Q: What does transition-state theory on HSE06-D3(BJ)//r2SCAN+rVV10 give for (1,3-cyclohexadiene)(p-cymene)ruthenium adsorbed on a-SiO₂ with a surface OH coverage of 4.1 per nm² (surface cell area 1.45 nm², p = 10 Pa) (remark: not checked against measurements; one patch of a glass that a learned potential made; the slab has a lower form)?
A: The log10 of the equilibrium fractional coverage by the intact molecule, ignoring reactions (250 °C) is -3.0.

Task: estimate the transition-state theory on optB88-vdW//r2SCAN+rVV10 result for benzoic acid adsorbed on a-Al₂O₃ with a surface OH coverage of 7.2 per nm² (surface cell area 1.11 nm², p = 10 Pa) (remark: not checked against measurements; includes a surface proton's move; one patch of a glass that a learned potential made; the slab has a lower form).
Answer: log10 of the equilibrium fractional coverage by the intact molecule, ignoring reactions (250 °C) -0.1

Task: estimate the transition-state theory on rev-vdW-DF2//r2SCAN+rVV10 result for MoCl5 adsorbed on a full inhibitor layer of pentanenitrile (bound by BuCN → C5H8N* + ½ H2; 2.6 per nm²), less one molecule per cell, on clean molybdenum (110) surface (surface cell area 1.54 nm², p = 10 Pa) (remark: not checked against measurements; with estimated vibrations).
Answer: log10 of the equilibrium fractional coverage by the intact molecule, ignoring reactions (400 °C) 0.0

Q: What does transition-state theory on optB88-vdW//r2SCAN+rVV10 give for tetrakis(dimethylamido)hafnium adsorbed on TiN (100), bare (surface cell area 1.16 nm², p = 10 Pa) (remark: not checked against measurements)?
A: The log10 of the equilibrium fractional coverage by the intact molecule, ignoring reactions (250 °C) is 0.0.

Q: What does transition-state theory on HSE06-D3(BJ)//r2SCAN+rVV10 give for tetrakis(tert-butoxo)hafnium adsorbed on a full inhibitor layer of bis(dimethylamino)dimethylsilane (bound by SiMe2(NMe2)2 + H* → SiC4H12N* + C2H7N; 1.7 per nm²), less one molecule per cell, on a-HfO₂ with a surface OH coverage of 6.7 per nm² (surface cell area 1.19 nm², p = 10 Pa) (remark: not checked against measurements; crowded by its periodic images; one patch of a glass that a learned potential made; with estimated vibrations)?
A: The log10 of the equilibrium fractional coverage by the intact molecule, ignoring reactions (250 °C) is -1.9.

Q: What does transition-state theory on HSE06-D3(BJ)//r2SCAN+rVV10 give for RuO4 adsorbed on a full inhibitor layer of butanoic acid (bound by nPrCOOH + NH2* → C4H7O2* + NH3; 4.3 per nm²), less one molecule per cell, on amorphous Si₃N₄, surface groups: 4.3 NH₂/nm² + 4.3 NH/nm² (surface cell area 1.16 nm², p = 10 Pa) (remark: not checked against measurements; its electronic state is in doubt; one patch of a glass that a learned potential made; the slab has a lower form; with estimated vibrations)?
A: The log10 of the equilibrium fractional coverage by the intact molecule, ignoring reactions (250 °C) is -8.5.

Q: What does transition-state theory on r2SCAN+rVV10 give for bis(cyclopentadienyl)dihydridomolybdenum adsorbed on a full inhibitor layer of (dimethylamino)trimethylsilane (bound by SiMe3(NMe2) → SiC5H14N* + ½ H2; 2.0 per nm²), less one molecule per cell, on clean tungsten (110) surface (surface cell area 1.48 nm², p = 10 Pa) (remark: not checked against measurements; with estimated vibrations)?
A: The log10 of the equilibrium fractional coverage by the intact molecule, ignoring reactions (250 °C) is 0.0.